NbS (P3m1), Sc substituting for Nb, 1 in 18 by PBEsol => energy of substitution -1.87 eV
tetragonal AlRu4TaTi2 (P4/mmm), Pd(Ru), site fraction 1/16 by HSE06 => energy of substitution 1.48 eV